Compound	Case	Theory	Remark	Removal energy (at the easiest site found, with any ligands taken from the surface) [eV]
O/Si₀.₅Ge₀.₅(100)-p(2×2) (buckled dimers) at 19.6 O nm⁻², from the clean surface	removal of one surface atom as GeO(g), lateral cell area of 1.23 nm²	HSE06//r²SCAN+rVV10	not checked against measurements; a rebuilt layer, which a real surface needn't reach; an upper bound; one random arrangement of the alloy	3.56
Rh(100) + 27.9 H/nm² (adsorbed on the bare surface)	removal of one surface atom as Rh(g), lateral cell area of 1.15 nm²	rev-vdW-DF2//r²SCAN+rVV10	not checked against measurements; an upper bound; r2SCAN+rVV10's magnetism here may be an artefact	7.90